formula  system  method  remark  distance of closest approach r$_0$ at E = 300 eV [Å]
an isolated pair of neutral Cl and Os atoms  lowest electronic state found, head-on collision, by centre-of-mass energy  scalar-relativistic CCSD(T)  not checked against measurements  0.830